Simulation summary

At the r2SCAN meta-GGA level, the Cu(Ir) solid solution shows a slope of the stacking-fault energy of 2.67 mJ/m² per at.%, a stacking-fault energy of the pure metal of 51.1 mJ/m² and a volume added per dissolved atom of 3.79 Å³.
According to r2SCAN meta-GGA, the Cu(Ga) solid solution has a slope of the stacking-fault energy of -5.13 mJ/m² per at.%, a stacking-fault energy of the pure metal of 51.1 mJ/m² and a volume added per dissolved atom of 2.93 Å³.
At the r2SCAN meta-GGA level, the Cu(S) solid solution shows a slope of the stacking-fault energy of -9.20 mJ/m² per at.%, a stacking-fault energy of the pure metal of 51.1 mJ/m² and a volume added per dissolved atom of 3.91 Å³.
According to r2SCAN meta-GGA, the Cu(As) solid solution has a slope of the stacking-fault energy of -7.83 mJ/m² per at.%, a stacking-fault energy of the pure metal of 51.1 mJ/m² and a volume added per dissolved atom of 5.12 Å³.
According to r2SCAN meta-GGA, the Cu(Ge) solid solution has a slope of the stacking-fault energy of -6.00 mJ/m² per at.%, a stacking-fault energy of the pure metal of 51.1 mJ/m² and a volume added per dissolved atom of 3.68 Å³.
At the r2SCAN meta-GGA level, the Cu(La) solid solution shows a slope of the stacking-fault energy of -7.97 mJ/m² per at.%, a stacking-fault energy of the pure metal of 51.1 mJ/m² and a volume added per dissolved atom of 22.4 Å³.
At the r2SCAN meta-GGA level, the Cu(Al) solid solution shows a slope of the stacking-fault energy of -4.27 mJ/m² per at.%, a stacking-fault energy of the pure metal of 51.1 mJ/m² and a volume added per dissolved atom of 2.64 Å³.
According to r2SCAN meta-GGA, the Cu(Sn) solid solution has a slope of the stacking-fault energy of -6.55 mJ/m² per at.%, a stacking-fault energy of the pure metal of 51.1 mJ/m² and a volume added per dissolved atom of 10.6 Å³.
At the r2SCAN meta-GGA level, the Cu(Ni) solid solution shows a slope of the stacking-fault energy of 2.34 mJ/m² per at.%, a stacking-fault energy of the pure metal of 51.1 mJ/m² and a volume added per dissolved atom of -1.34 Å³.
At the r2SCAN meta-GGA level, the Cu(Mg) solid solution shows a slope of the stacking-fault energy of -2.52 mJ/m² per at.%, a stacking-fault energy of the pure metal of 51.1 mJ/m² and a volume added per dissolved atom of 5.38 Å³.